Compound & Symmetry & Case & Functional & Lowest optical-branch frequency at the BZ center (negative for an imaginary mode) [cm-1] \\
\hline
MgSc2GeO6 & P-3m1 & -0.8% biaxial strain in the (0001) plane & GAM & -26.95 \\